We ran DFT-HSE06 on Ca2F4LiLu2NaO8Si2 (I4_1/acd) and found that its HSE06 Raman shift of the most intense line above 50 cm⁻¹ is 867 1/cm, its absolute Raman efficiency of the dominant line above 50 cm⁻¹ at the HSE06 level is 10.2 10⁻⁹ per cm and steradian, its total Raman dS/dΩ (HSE06, non-LO modes with ω > 50 cm⁻¹) is 56.5 10⁻⁹ per cm and steradian, its fraction of the total integrated Raman intensity in the strongest peak (HSE06) is 18 % and its frequency of the highest optical mode at Γ calculated with the HSE06 hybrid functional, neglecting LO–TO splitting is 994 1/cm.